Simulation summary

Task: estimate the rev-vdW-DF2 result for Hf(cyclo[CCHCHCHCH]) adsorbed on Hf/N-terminated HfN(100) (remark: the program warned about an electronic state).
Answer: shortest Hf-N distance (adsorbate Hf, surface N) 2.11 Å, shortest Hf_ads–Hf_surf distance 3.11 Å, shortest C-Hf distance (adsorbate C, surface Hf) 2.28 Å, d_max(Hf-C) within the adsorbate 2.60 Å and largest C-C bond length inside the adsorbate 1.45 Å